PtIrW2 (space group Pmm2) by RPA@r²SCAN -> formation energy -0.29 eV/atom
ZnIrPt2 (space group Cmmm) by PET-OMat-S (machine-learned potential) -> formation energy -0.25 eV/atom
Al2N (space group R-3m) by SCAN+rVV10 -> formation energy -0.72 eV/atom
TiTaSi (space group P4/nmm) by SCAN -> formation energy -0.54 eV/atom
Ge2Zn3O5 (space group Cm) by r²SCAN+rVV10 -> formation energy -1.37 eV/atom
MgTiZr2C (space group P4/mmm) by PBEsol -> formation energy -0.36 eV/atom
Al4TaHf (space group F-43m) by HSE06 -> formation energy -0.37 eV/atom
ordered Na0.5Li1.5Se (space group P-4m2) by PBEsol+D3 -> formation energy -1.23 eV/atom